First-principles data

With transition-state theory on rev-vdW-DF2//r2SCAN+rVV10 (no better than guessing on published processes), we obtain for the initial uptake of MoCl5 after the inhibitor 3-hexyne (100 Pa; a full layer wherever it stays) on clean Pt(111) surface versus an a-SiO2 surface with 4.1 OH groups per nm² (precursor pressure of 10 Pa) (remark: this method missed its lab check on sticking probabilities; first steps on ideal surfaces, not a film's selectivity; one patch of a glass that a learned potential made; the limits are for a further step that takes 1 s or no time; the slab has a lower form; this approach missed its lab check on selectivity; uptake on Pt(111) is rough; uptake on SiO2 may be too low) a lower bound on log10 of the ratio of uptake rates, Pt(111) to SiO2, at 250 °C of -22.5, a lower bound on log10 of the ratio of uptake rates, Pt(111) to SiO2, at 400 °C of -20.4, a lower bound on log10 of the ratio of uptake rates, Pt(111) to SiO2, at 550 °C of -19.1, an upper limit of log10 of the uptake rate on Pt(111) over that on SiO2 at 250 °C of -13.2, an upper limit of log10 of the uptake rate on Pt(111) over that on SiO2 at 400 °C of -10.4 and an upper limit of log10 of the uptake rate on Pt(111) over that on SiO2 at 550 °C of -8.6.